Crystal	Space group	Case	Theory	Remark	Result
reaction Ni(iPr-dad)2(g) + 19 O2(g) → Ni(s) + 12 CO2(g) + 4 HCN(g) + 14 H2O(g)	-	iPr-dad: 1,4-diisopropyl-1,4-diazabutadiene	ωB97M(2) with measured sublimation enthalpies	the same calculation in ωB97M-V missed its lab check	ΔH(298 K) of reaction -76.72 eV
amorphous In-Zn oxide (In:Zn = 2:1)	-	O atom (bonded to 2 In and 2 Zn; 2.94 Å from the defect) at interstitial H (charge +1; as a hydroxyl; nearest metals Zn at 2.3 Å, In at 2.6 Å, In at 2.7 Å, In at 2.8 Å and In at 3.0 Å)	LAK on r2SCAN geometries	such values missed their lab check; a learned potential made the glass	¹⁷O C_Q -2.43 MHz
α-cristobalite SiO2(101) with 4.9 single silanols per nm²	-	reaction O-SiMe2Cl* + H2O → O-SiMe2(OH)* + HCl (co-reactant's ligand exchange; following O-H* + SiMe2Cl2 → O-SiMe2Cl* + HCl; the grafted Si is bonded to one O of the surface), 1.63 nm² cell	HSE06-D3(BJ)//r2SCAN+rVV10 with a CCSD(T) cluster correction	r2SCAN+rVV10 missed its lab check on barriers; a higher saddle may lie on the way	activation energy Ea measured from the adsorbed state 1.14 eV; TS energy relative to isolated reactants 0.44 eV; reverse activation energy relative to the adsorbed products 1.03 eV
HfZrO4	Pc	Si on Hf's site, polar orthorhombic phase, Hf and Zr in alternate (001) planes, charge -1, C1 symmetry, local vibrational mode: the only one, mainly a stretch of O-Si	r²SCAN	its lab check passed, but had no case like this	harmonic vibrational frequency 834 cm⁻¹; harmonic wavenumber for ²⁸Si → ³⁰Si isotopic substitution at the Si atom of the defect 828 cm⁻¹; harmonic frequency ω with an O atom 1.67 Å away from the defect's Si labeled as ¹⁸O instead of ¹⁶O 806 cm⁻¹